Within r2SCAN on HSE06 geometries, Ge on Si's site next to interstitial K in alpha-quartz SiO2 (P3221) (charge 0, spin 1/2, about C1 symmetry, nucleus: O with 1 Si at 1.60 Å, 1 Ge at 1.86 Å and 1 K at 2.46 Å, 1.86 Å from the atom with the most spin) (remark: this charge is never the stable one) is found to have an oxygen-17 quadrupole coupling constant (QCC) of -6.10 MHz and an integrated spin magnetization in the atom's Voronoi volume of 0.044 electrons.
Cu randomly substituted for Ir in Ir (Fm-3m) (12.0 defects per 100 lattice sites) was studied in DFT (PBEsol), where its typical Cu–Cu NN distance equals 2.65 angstrom, its typical nearest-neighbor distance from Cu to Ir equals 2.67 angstrom and its typical Ir–Ir NN distance equals 2.68 angstrom.
Within transition-state theory on r2SCAN+rVV10, the reaction WF6 → WF5* + F* (dissociative adsorption) on clean InAs(110) (surface cell area 1.57 nm²) (remark: this method missed its lab check on barriers) is found to have a log10 of the reaction rate per free site in s⁻¹ from the gas at 1 Torr and 100 °C of -3.2, a log10 of the reaction rate per free site in s⁻¹ from the gas at 1 Torr and 200 °C of -2.3, a log10 of the reaction rate per free site in s⁻¹ from the gas at 1 Torr and 300 °C of -1.6, a log10 of the reaction rate per free site in s⁻¹ from the gas at 1 Torr and 400 °C of -1.1, a log10 of the rate coefficient in s⁻¹ for crossing the barrier out of the adsorbed state at 100 °C of 0.3 and a log10 of the rate coefficient in s⁻¹ for crossing the barrier out of the adsorbed state at 200 °C of 2.9.
Within hybrid DFT (HSE06), the complex formed by a Sc substitutional on Zr and a Nb substitutional on Zr (Sc_Zr–Nb_Zr) in m-ZrO2 (charge -1, spin 1/2, about C1 symmetry, nucleus: Zr with 7 O at 2.06 to 2.27 Å, 3.32 Å from the atom with the most spin) is found to have an integrated spin magnetization in the atom's Voronoi volume of 0.000 electrons and a net s-electron spin within the atom's projector augmented-wave sphere of 0.001 electrons.
Within r2SCAN molecular dynamics, one impact of a neutral 50 eV Ar atom on hydroxylated monoclinic HfO2(001), with 7.6 bridging OH per nm², after adding 7.6 HF per nm² (incident along the normal, aimed at a point 0.1 Å from the highest Hf atom, on a line that passes 0.70 Å from F at the top and 1.99 Å from H at the top, slab at 0 K, depths below the host's highest atom, negative above it) (remark: the total energy wasn't well conserved; one trajectory, not a mean) is found to have a kinetic energy of the projectile at t = 26.4 fs of 11.44 eV, a kinetic energy of the projectile at t = 41.7 fs of 3.88 eV, a kinetic energy of the projectile at t = 66.4 fs of 5.51 eV, a kinetic energy of the projectile at t = 91 fs of 6.55 eV, a kinetic energy of the projectile at t = 112.7 fs of 7.00 eV and a kinetic energy of the projectile at t = 134.3 fs of 7.03 eV.
Within rev-vdW-DF2, the reaction Ru(Me-amd)2(CO)2(g) + HCHO(g) → Ru(s) + 2 C2H2(g) + 4 HCN(g) + 3 CO(g) + 6 H2(g) (Me-amd: N,N'-dimethylacetamidinate) (remark: this method missed its lab check, putting depositions too far uphill) is found to have an electronic reaction energy ΔEr of 14.62 eV, a Gibbs reaction energy at 200 °C, all gases at 1 bar each of 4.03 eV, a Gibbs reaction energy at 300 °C, all gases at 1 bar each of 2.22 eV and a Gibbs reaction energy at 400 °C, all gases at 1 bar each of 0.39 eV.
Within ωB97M-V/C-PCM//B3LYP-D4, Ge-Si bond oxidation in an aqueous medium with H2O2 as the oxidizing agent (SiGe represented by a Ge(SiH3)(OH)2-SiH3 cluster) (extra explicit H2O: 6, etchant: 1 mol/L, reaction type: multistep oxidation) (remark: this method missed its lab check; in ωB97M-V/SMD it lies below a neighboring minimum, so is no barrier from that side) is found to have a ΔG‡(TS1) relative to separated reactants (Si–O formation + 2 H transfers, 25 °C) of 78.2 kJ/mol and a G_rel of the 2nd TS (H transfer, 25 °C, reference: reactants at infinite separation) of 91.6 kJ/mol.
diffusion of Ca along the Σ11 (113)[1-10] symmetric tilt GB in fcc Rh was studied in DFT (PBEsol) (remark: the same calculation in r2SCAN missed its lab check), where its activation energy Q for diffusion parallel to [1-10], incl. any defect formation equals 2.75 eV, its activation energy Q for diffusion parallel to [33-2], incl. any defect formation equals 3.37 eV, its minimum activation energy over directions, referenced to bulk diffusion equals -0.76 eV and its activation energy in the easiest direction minus the bulk value, plus the segregation energy equals -1.37 eV.
Within optB88-vdW on rev-vdW-DF2 geometries, an ordered monolayer of the sulfonic acid C8H18O3S (R-SO3H → RSO3* + ½ H2, R = octyl) on clean Au(111) (remark: this kind of calculation missed its lab check; without the herringbone reconstruction) is found to have a surface density that minimises the energy per adsorbed molecule (3.43, 3.92 and 4.58 compared) of 4.58 molecules/nm².
Within DFT (r2SCAN), an O atom (bonded to 2 In and 2 Zn; 3.29 Å from the defect) at an O vacancy holding two H (charge +2; as one H on metal and a hydroxyl; the missing O was bonded to 1 In and 3 Zn; nearest metals Zn at 1.9 Å, Zn at 2.0 Å, In at 2.2 Å, Zn at 2.2 Å and Zn at 2.8 Å) in a-In-Zn-O (cation ratio In:Zn = 1:2) (remark: such values missed their lab check; a learned potential made the glass) is found to have an electric quadrupole coupling constant C_Q of the O-17 nucleus of 3.05 MHz and a η (EFG) of 0.29.
one gallium atom adsorbed on the bare (0001) face of β-phase Si3N4 was studied in r2SCAN+rVV10 (remark: the surface is metastable, as it has a lower form), where its shortest distance to an N atom at the transition state of the lowest-barrier hop equals 2.11 angstrom, its vertical distance above the clean surface's outermost atom at the saddle of the minimum-barrier hop equals 1.11 angstrom, its QTAIM (Bader) charge at the saddle point of the lowest-barrier hop equals 0.63 e and its unsigned Hirshfeld spin moment of the adatom in the transition state for the easiest hop equals 0.11 μB.
Within DFT (r2SCAN), a B interstitial (B_i) in ScAl (Pm-3m) (B incorporated from B2H6 with loss of H2, at its preferred site coordinated to 2 Al and 4 Sc) (remark: not checked against measurements) is found to have a solution energy without ZPE correction of 1.08 eV and an E_sol (with ZPE) of 0.76 eV.
CH2C(C)O* → CH2CC* + O* on Al/Cu-terminated η2-CuAl(001) (axes b < c < a) was studied in RPBE//rev-vdW-DF2 (remark: not checked against measurements), where its reaction energy E_rxn, non-interacting separate adsorbates equals 0.00 eV.
Within DFT (PBEsol), the band of the Si-Cl stretch of Cl bonded to Si (one mode per cell) at the reacting site before the step Cl* + H* → HCl(g) (with one atom from each of two neighbouring top atoms that aren't dimerised (SiH-Cl and SiH-H); each site atom also has an outer H) on otherwise H-covered Si(001)-2×1 (2.4 nm² cell) is found to have a harmonic vibrational frequency of 521 cm-1.
Within r2SCAN+rVV10, Mg ad-cluster of 6 atoms on Mo(110) (most stable 3D or vertical isomer) is found to have a shortest Mg-Mg internuclear distance in the cluster of 2.92 angstrom, a nearest-neighbour distance to surface Mo of 2.80 angstrom, a net atomic charge summed over the cluster, Bader method of 5.06 e, a Σm_Hirshfeld over the cluster atoms (spin only) of 0.0 μB and an E_adh (vs. isolated cluster at its as-adsorbed geometry, positive if bound) of 10.64 eV.
the transition state of the gas-phase ligand exchange Ni(tmeda)Cl2 + SiH2I2 → Ni(tmeda)ClI + SiH2ClI (triplet path; tmeda: tetramethylethylenediamine) was studied in ωB97X-D3(BJ), where its d(Ni–Cl) of the breaking bond equals 2.47 angstrom, its breaking-bond Ni-Cl MBO equals 0.40, its d(Si–I) of the breaking bond equals 2.68 angstrom, its breaking-bond Si-I MBO equals 0.70, its Ni-I distance (forming bond) equals 2.64 angstrom and its BO_Mayer(Ni–I) of the forming bond equals 0.59.